Within DD-PBE0 on HSE06 geometries, an osmium atom occupying a hafnium lattice site in monoclinic hafnium oxide (charge -3, spin 1/2, about C1 symmetry, nucleus: Hf with 7 O at 2.05 to 2.21 Å, 3.52 Å from the atom with the most spin, mean of 2 alike) (remark: this charge is never the stable one) is found to have an atomic spin population (Voronoi partitioning) of 0.003 electrons.